Calculated properties

When CrTaO4 [I41md] is calculated with Boltzmann equation in r²SCAN (remark: without scattering by spins), the ratio of the best direction's lattice thermal conductivity to the worst's at 300 K by the Boltzmann equation in r2SCAN is 1.15, the lattice thermal conductivity in its worst direction at 300 K by the Boltzmann equation in r2SCAN is 14.69 W/(m K) and the mean lattice thermal conductivity at 300 K by the Boltzmann equation in r2SCAN is 15.42 W/(m K).
We ran Boltzmann equation in r²SCAN+rVV10 on CdZnSn$_{2}$As$_{4}$ [I$\bar{4}$] and found that its ratio of the best direction's lattice thermal conductivity to the worst's at 300 K by the Boltzmann equation in r2SCAN is 1.00, its lattice thermal conductivity in its worst direction at 300 K by the Boltzmann equation in r2SCAN is 10.16 W/(m K), its mean width of the phonons, as a share of their frequency, in r2SCAN with dispersion forces at 300 K is 1.3 % and its mean lattice thermal conductivity at 300 K by the Boltzmann equation in r2SCAN is 10.16 W/(m K).
When La$_{6}$IrO$_{12}$ [R$\bar{3}$] is calculated with Boltzmann equation in r²SCAN (remark: without scattering by spins), the ratio of the best direction's lattice thermal conductivity to the worst's at 300 K by the Boltzmann equation in r2SCAN is 1.26, the lattice thermal conductivity in its worst direction at 300 K by the Boltzmann equation in r2SCAN is 3.71 W/(m K) and the mean lattice thermal conductivity in r2SCAN at 300 K is 4.03 W/(m K).
We ran Boltzmann equation in r²SCAN on Y$_{3}$PdO [Cmcm] (remark: without scattering by electrons; metallic, and in good metals electrons carry most of the heat; the lattice part leaves out scattering by electrons, so may be too high) and found that its ratio of the best direction's lattice thermal conductivity to the worst's at 300 K by the Boltzmann equation in r2SCAN is 1.54, its lattice thermal conductivity in its worst direction at 300 K by the Boltzmann equation in r2SCAN is 1.69 W/(m K) and its mean lattice thermal conductivity in r2SCAN at 300 K is 2.1 W/(m K).
We ran Boltzmann equation in r²SCAN on Ti$_{4}$InAlN$_{2}$ [P$\bar{3}$m1] (remark: without scattering by electrons; metallic, and in good metals electrons carry most of the heat; the lattice part leaves out scattering by electrons, so may be too high) and found that its ratio of the best direction's lattice thermal conductivity to the worst's at 300 K by the Boltzmann equation in r2SCAN is 4.75, its lattice thermal conductivity in its worst direction at 300 K by the Boltzmann equation in r2SCAN is 5.78 W/(m K) and its mean lattice thermal conductivity in r2SCAN at 300 K is 20.22 W/(m K).
We ran Boltzmann equation in r²SCAN on RuSn [P2$_{1}$3] and found that its ratio of the best direction's lattice thermal conductivity to the worst's at 300 K by the Boltzmann equation in r2SCAN is 1.00, its lattice thermal conductivity in its worst direction at 300 K by the Boltzmann equation in r2SCAN is 5.04 W/(m K), its mean width of the phonons, as a share of their frequency, in r2SCAN at 300 K is 1.0 % and its mean lattice thermal conductivity at 300 K by the Boltzmann equation in r2SCAN is 5.04 W/(m K).
When Sr$_{3}$Ag$_{2}$O$_{5}$ [Immm] is calculated with Boltzmann equation in r²SCAN (remark: without scattering by electrons or spins), the ratio of the best direction's lattice thermal conductivity to the worst's at 300 K by the Boltzmann equation in r2SCAN is 1.56, the lattice thermal conductivity in r2SCAN at 300 K in the worst direction is 2.95 W/(m K) and the mean lattice thermal conductivity at 300 K by the Boltzmann equation in r2SCAN is 3.65 W/(m K).
When Rb$_{2}$Mn$_{3}$Te$_{4}$ [Ibam] is calculated with Boltzmann equation in r²SCAN (remark: without scattering by spins), the ratio of the best direction's lattice thermal conductivity to the worst's at 300 K by the Boltzmann equation in r2SCAN is 1.74, the lattice thermal conductivity in its worst direction at 300 K by the Boltzmann equation in r2SCAN is 0.51 W/(m K) and the mean lattice thermal conductivity in r2SCAN at 300 K is 0.74 W/(m K).